Simulation summary

DFT-HSE06 run on monoclinic Cd2Cs2SSe2 (C2/m, monoclinic), on the lattice of Rb2Cd2SSe2 finished: theoretical lowest direct bandgap = 2.487 eV